DFT results

* OH-covered SiO₂ (0001) surface (α-quartz model) with 9.7 silanediol-type hydroxyls per nm², counted as OH, etch step (*O)2SiF(OH) + HF(g) + HF(g) → (*O)SiF2(OH) + *OH + HF(g) (HF breaking the Si-O back bond, with a second HF as the proton's relay), 1.44 nm² cell: ωB97M-V//r2SCAN+rVV10 (remark: r2SCAN+rVV10 missed its lab check on barriers; a higher saddle may lie on the way; the saddle may be that of another motion) TS energy relative to separated reactants 0.65 eV